Calculated properties

Task: estimate the EAM (force field) result for tetragonal NiMo₇ [No. 123].
Answer: lowest ω_opt(Γ) (< 0 if imaginary) 148.8 cm-1

Q: What does DFT-LDA give for rhombohedral Ga₃AlNAs₃ [No. 160]?
A: The average DOS within approximately ±0.2 eV of the Fermi level is 0.078 states/eV per atom.

Task: estimate the SevenNet-0 (machine-learned potential) result for rhombohedral La₂NiVO₆ [No. 148] (pressurized to 3 GPa).
Answer: average volume per atom 12.0 A^3/atom

Task: estimate the r2SCAN meta-GGA result for orthorhombic CuAgSb₂O₄ [No. 31].
Answer: average volume per atom 14.7 A^3/atom

Q: What does MACE-MPA-0 (machine-learned potential) give for orthorhombic TiPdGeSi [No. 31] (remark: doubtful: it relaxed to a cell whose proportions differ from the given one's by over 8%)?
A: The lowest ω_opt(Γ) (< 0 if imaginary) is 52.92 cm-1.

Task: estimate the HSE06 hybrid DFT result for NbTaCu2Al4 [C2].
Answer: average volume per atom 15.2 A^3/atom

Task: estimate the vdW-DF-cx result for tetragonal LuAu₂O₄ [No. 88].
Answer: average DOS within approximately ±0.4 eV of the Fermi level 0.536 states/eV per atom

Task: estimate the DFT-LDA result for rhombohedral Au₃TaS₃Te [No. 160].
Answer: hole effective mass (harmonic mean over directions) 0.432 mₑ

Task: estimate the DFT (PBEsol) result for Co3Ni [P-6m2] (at 8 GPa).
Answer: average volume per atom 10.0 A^3/atom

Task: estimate the evGW0@r2SCAN result for cubic Ca₂YSbO₆ [No. 225].
Answer: calculated minimum direct band gap 5.331 eV and 50th-percentile optical transition energy 10.61 eV

Q: What does DFT (PBEsol) give for monoclinic Cu₂ZnSiSSe₃ [No. 8]?
A: The calculated band gap is 0.56 eV.

Task: estimate the optPBE-vdW result for NbAg2 [P6/mmm] (+1.12% shear strain between [0001] and [1-100]).
Answer: calculated band gap 0.00 eV

Task: estimate the r2SCAN meta-GGA result for orthorhombic TiNbMoCo [No. 44].
Answer: B0 197 GPa

Task: estimate the WC result for Zn2GaSn [Pmma] (remark: doubtful).
Answer: average DOS within approximately ±0.2 eV of the Fermi level 0.351 states/eV per atom

Q: What does r2SCAN meta-GGA give for orthorhombic CdNiO₂ [No. 47]?
A: The maximum spin magnetic moment on a single atom is 1.640 Bohr magnetons.

Q: What does HSE06 hybrid DFT give for tetragonal TaIr₃ [No. 139]?
A: The average DOS within approximately ±0.2 eV of the Fermi level is 0.401 states/eV per atom, the G_Hill is 226.1 GPa, the VRH-averaged elastic modulus E is 560.6 GPa, the single-crystal elastic constant C11 is 573.5 GPa, the single-crystal elastic constant C12 is 263.8 GPa and the single-crystal elastic constant C13 is 235.1 GPa.